## CuAgAl2O4 (I-4)
DFT-r2SCAN results
remark: doubtful: the cell and its end members may not have kept one structure
excess enthalpy over a mechanical mixture of I-42d AgAlO2 and I-42d CuAlO2: 26.81 meV/atom